Simulation summary

Formula, Space group, Case, Method, Remark, Result
amorphous In-Ga-Zn oxide (In:Ga:Zn = 3:1:1), -, "O atom (bonded to 3 In and 1 Zn; 2.59 Å from the defect) at an O vacancy holding two H (charge 0; as two H on metals; the missing O was bonded to 4 In; nearest metals In at 2.1 Å, In at 2.2 Å, In at 2.4 Å, In at 2.6 Å and In at 3.8 Å)", LAK on r²SCAN geometries, such values missed their lab check; a learned potential made the glass; the structure isn't a minimum in HSE06, quadrupole coupling C_Q of ¹⁷O 2.31 MHz
"interstitial Ir in PSG, P/Si = 0.125", -, "q = +1, midgap Fermi level, mean over the most stable site in each supercell", r²SCAN, not checked against measurements; the glass is a bond-switching model, solution energy (against bulk Ir) 5.21 eV; solution energy (against a free Ir atom) -1.89 eV
aqueous cleavage of the Si-O bond of Si(CH₂CH₂CF₃)(CH₃)₂-OSiH₃ (a cluster model of a silylated oxide or low-k film) by F⁻, -, "3 additional explicit water molecules, 1 M etchant, associative mechanism", ωB97M-V/SMD//B3LYP-D4, this method missed its lab check, gas-phase electronic part of the Gibbs energy barrier at 25 °C -67.6 kJ/mol; continuum solvation part of the Gibbs energy barrier at 25 °C 78.8 kJ/mol; zero-point part of the Gibbs energy barrier at 25 °C 11.4 kJ/mol; thermal enthalpy part of the Gibbs energy barrier at 25 °C -2.9 kJ/mol; entropic (-TΔS) part of the Gibbs energy barrier at 25 °C 65.3 kJ/mol
clean anatase TiO₂(101), -, "F atom (bonded to Cl) of intact adsorbed ClF3, θ = 0.86 nm⁻²", HSE06 ΔSCF on r²SCAN+rVV10 geometries, "not checked against measurements; at best metastable, as a reacted form is lower; less sure, as electrons probably drifted into a level that the hole pulls down", "core-level F 1s binding-energy shift (relative to F bonded to Cl in gaseous ClF3, 1.61 Å from its heavy neighbour) -4.04 eV"
N-decorated V_O near the interface between the (100) face of orthorhombic Hf₀.₅Zr₀.₅O₂ and amorphous Al₂O₃, -, "d_int = 0.7 Å (in a-Al₂O₃, from interface #1)", HSE06, one site in one model; the passivant doesn't stay bonded at the defect; the defect moves or rebonds away from this site; includes a wider rearrangement of the stack; this method missed its lab check, transition level above valence band of orthorhombic Hf0.5Zr0.5O2 (+4/+2) 1.53 eV
a free-standing (101) film of 8 cation layers cut from polar orthorhombic (Pca21) Hf0.5Zr0.5O2, -, "polar axis c, Hf and Zr in alternate planes, with 1 × (O replaced by 2 Cl) on each face per 37 Å² cell", r²SCAN+rVV10, not checked against measurements; it may have no barrier to the lower form; only metastable, change from the bulk in the spacing between cation layers 1 and 2 (counted from the polarization's positive face) -11.2 %; change from the bulk in the spacing between cation layers 2 and 3 (counted from the polarization's positive face) 3.7 %; change from the bulk in the spacing between cation layers 3 and 4 (counted from the polarization's positive face) 2.9 %; change from the bulk in the spacing between cation layers 4 and 5 (counted from the polarization's positive face) 1.1 %; change from the bulk in the spacing between cation layers 5 and 6 (counted from the polarization's positive face) -0.7 %; change from the bulk in the spacing between cation layers 6 and 7 (counted from the polarization's positive face) 6.0 %
"Co(0001) surface carrying 9.5 adsorbed chlorine atoms per nm², with no termination before adsorption", -, "removal of one surface atom as CoCl3(g), surface unit cell of 0.63 nm²", r²SCAN+rVV10, not checked against measurements; an upper bound, "removal energy (at the easiest site found, with any ligands taken from the surface) 4.52 eV"
an extra Al atom in amorphous La2Hf2O7, -, "charge +3, mean over cells' lowest sites", r²SCAN, a learned potential made the glass, Bader charge of Al 2.55 e; net spin moment 0.0 μB
O vacancy near the interface of SiO₂ on strain-relaxed Si₀.₂₅Ge₀.₇₅(001), -, "5.4 Å into the amorphous SiO2 from interface 1, total charge 0, reaction: Si-Si + H2 → Si-H + H-Si", r²SCAN, one path at one site in one model; may include a change elsewhere in the stack; only H's modes are counted; not checked against measurements, zero-point correction to the forward barrier (with hydrogen) 0.016 eV; zero-point correction to the forward barrier (with deuterium) 0.012 eV; zero-point correction to the reverse barrier (with hydrogen) -0.105 eV; zero-point correction to the reverse barrier (with deuterium) -0.074 eV; zero-point correction to the reaction energy (with hydrogen) 0.121 eV; zero-point correction to the reaction energy (with deuterium) 0.086 eV
the reaction CHCCHCHC* → CCHCHC* + CH* on Pt(111), -, -, rev-vdW-DF2, not checked against measurements, reaction energy (each species adsorbed separately) -0.34 eV
silicon vacancy close to the Si(001)/Si₂N₂O interface, -, "d = 3.5 Å into Si from interface 1, 4 bonded Si neighbours", HSE06, one site in one model; a broken-symmetry spin state; this method missed its lab check, transition level above valence band of Si (+1/0) 0.07 eV; transition level below conduction band of Si (+1/0) 1.06 eV; transition level above valence band of amorphous Si2N2O (+1/0) 1.56 eV; transition level below conduction band of amorphous Si2N2O (+1/0) 3.45 eV
outward H diffusion at stepped Rh(211), -, "7 H per cell (9.9 nm⁻²), the most weakly bound one diffusing out from its most stable site within 2.15 Å depth to the most stable surface site while the others stay on the surface, no tunneling", BEEF-vdW + harmonic transition-state theory on rescaled rev-vdW-DF2 geometries and vibrations, not checked against measurements; the saddle leads to a state with another adatom moved, log10 of the rate constant in s⁻¹ (200 °C) 10.5; log10 of the rate constant in s⁻¹ (300 °C) 10.9; log10 of the rate constant in s⁻¹ (400 °C) 11.2
F-doped Σ5 (210)[001] symmetric tilt grain boundary of bcc W, -, one segregated atom for every 0.90 nm² of boundary, r²SCAN, this method missed its lab check, segregation energy from a substitutional site in bulk W (negative if bound) (most stable site) -3.45 eV
the reaction Cu(P(CH3)3)(acac)(g) + 2 Al(CH3)3(g) → CuAl(s) + Al(acac)(CH3)2(g) + P(CH3)3(g) + 4 CH3(g), -, acac: acetylacetonate, rev-vdW-DF2, "this method missed its lab check, putting depositions too far uphill", electronic reaction energy 4.39 eV; reaction free energy with each gas at 1 bar (200 °C) 2.31 eV; reaction free energy with each gas at 1 bar (300 °C) 1.95 eV; reaction free energy with each gas at 1 bar (400 °C) 1.60 eV
CuAl2, I4/mcm, "free-standing 3.11 nm thick (110) film, 29 atomic layers, both faces Al-terminated and cut 1.35 Å above the next Al layer, with 4.9 N atoms/nm² adsorbed in an ordered layer on the top face", r²SCAN, not checked against measurements, "adsorption energy per N atom (against ½ N2, negative if bound, without zero-point energy) -0.91 eV"
α-aluminum(III) oxide, R-3c, "Vac_Al–Ca_Al center, most stable configuration of each charge state", HSE06, the supercell may bias an open shell's anisotropy; not checked against measurements, "lowest principal value of the elastic dipole (positive if it expands the crystal) (charge -3, Fermi level at the valence band top) 19.3 eV; middle principal value of the elastic dipole (positive if it expands the crystal) (charge -3, Fermi level at the valence band top) 30.2 eV; highest principal value of the elastic dipole (positive if it expands the crystal) (charge -3, Fermi level at the valence band top) 41.1 eV"
amorphous indium gallium zinc oxide with an atomic ratio of In:Ga:Zn = 3:2:1, -, "Zn atom (bonded to 5 O; 3.68 Å from the defect) at an O vacancy (charge +2; the missing O was bonded to 2 In, 1 Ga and 1 Zn; nearest metals In at 2.4 Å, In at 2.5 Å, Ga at 2.6 Å, Zn at 2.9 Å and Zn at 3.0 Å)", r²SCAN, "not checked against measurements; a learned potential made the glass; without the cell's charged background, about 0.2 eV higher per unit of positive charge; with the core hole its sign may differ", initial-state Zn 1s binding-energy shift (relative to its element's mean in the defect-free film) -0.01 eV; initial-state Zn 1s binding-energy shift (relative to the same atom without the defect) 0.03 eV
SiHMe3 adsorbed on a free monolayer of WS2, -, "adsorbed as the whole molecule, 0.72 per square nanometre", r²SCAN+rVV10, -, net Bader charge on the adsorbate -0.01 e; vacuum level shift on adsorption 0.12 eV
amorphous indium gallium zinc oxide with an atomic ratio of In:Ga:Zn = 4:1:1, -, "O atom (bonded to 1 In, 1 Ga and 1 Zn; 3.87 Å from the defect) at interstitial H (charge -1; as a hydroxyl; nearest metals In at 2.4 Å, Ga at 2.5 Å, In at 2.5 Å, In at 2.6 Å and Zn at 2.7 Å)", LAK on r²SCAN geometries, "such values missed their lab check; a learned potential made the glass; it may ionize in a larger cell; metals trap two of the electrons, and in HSE06 such forms are almost never as stable as charge +1; includes a lasting rearrangement of the glass; the sign means little, as η is near 1", quadrupole coupling C_Q of ¹⁷O 3.34 MHz
a shorted capacitor of polar (Pca21) Hf0.5Zr0.5O2 (001) between RuAl(110) electrodes, -, "10 cation planes thick, ordered alloy, CsCl-type RuAl strained to fit the film, abrupt single-domain model, polarization counted from cubic fluorite, planes counted from the interface that the polarization points away from", r²SCAN+rVV10, not checked against measurements, mean cation Bader charge in cation plane 7 2.67 e; mean cation Bader charge in cation plane 8 2.67 e; mean cation Bader charge in cation plane 9 2.66 e; mean cation Bader charge in cation plane 10 2.34 e
amorphous indium gallium zinc oxide with an atomic ratio of In:Ga:Zn = 2:1:3, -, "O atom (of a hydroxyl; neighbours Zn at 2.03 Å (which has 3 O), Zn at 2.10 Å (3 O), Zn at 2.10 Å (4 O); H at 1.010 Å; 1.01 Å from the defect) at interstitial H (charge -1; as a hydroxyl; nearest metals Zn at 2.5 Å, Ga at 2.7 Å, Zn at 2.7 Å, In at 2.9 Å and In at 2.9 Å)", r²SCAN, "not checked against measurements; a learned potential made the glass; it may ionize in a larger cell; metals trap two of the electrons, and in HSE06 such forms are almost never as stable as charge +1; includes a lasting rearrangement of the glass; without the cell's charged background, about 0.2 eV higher per unit of positive charge; with the core hole its sign may differ", initial-state O 1s binding-energy shift (relative to its element's mean in the defect-free film) 0.42 eV; initial-state O 1s binding-energy shift (relative to the same atom without the defect) 0.48 eV
the reaction SiH3CH3* → CH3* + SiH3* on Si-terminated CoSi2(111) precovered with 5.4 CH3 per nm², -, 1.12 nm² cell, RPBE//rev-vdW-DF2, "the surface itself rearranges; the reactant is unbound in this method, so this means little", activation barrier from the adsorbed reactant 2.22 eV
ZrO₂ in the polar orthorhombic Pca2_1 phase, -, "(011) film, ε_biax = 0%, homogeneous ferroelectric switching, layer-swapping path (polar to spacer, spacer to polar)", GGA-PBEsol, not checked against measurements, switching barrier 43.2 meV per formula unit; spontaneous polarization (half the charge switched along c) 54.5 μC/cm²
hexagonal La₂O₃(0001) hydroxylated to 10.0 OH groups per nm², -, "band of the bend of OH bonded to Hf and two La (the 3rd highest in wavenumber of 3 such; one mode per cell) at the reacting site before the step O-H* + O-HfCl3* → (O)2HfCl2* + HCl (earlier: HfCl4 binds at O-H and loses Cl as HCl), 1.2 nm² supercell", rev-vdW-DF2, not checked against measurements; one of several forms of this termination, "infrared intensity (per cell, field normal to the surface) 23 km/mol"